{"formula": "GaAl2P3 (gallium aluminum phosphide)", "sg": "P31m", "xc": "PBEsol", "calculated band gap [eV]": 1.5}
{"formula": "Cd2Hg2SSeTe2", "sg": "Cmm2", "xc": "PBEsol", "volume [Å³/atom]": 30}